First-principles data

[PET-OMAD-S (machine-learned potential)] SrYAuSe3 (space group P21/m): bulk modulus K = 46 GPa
[MACE-MPA-0 (machine-learned potential)] Sc4Te4Se (space group C2/m): bulk modulus K = 45 GPa
[PET-MAD-S 1.6 (machine-learned potential)] Sc6PtTe2 (space group P-62m): bulk modulus K = 73 GPa
[MACE-MPA-0+D3(BJ) (machine-learned potential)] ordered InAs0.2Sb0.8 (space group Cm): bulk modulus K = 46 GPa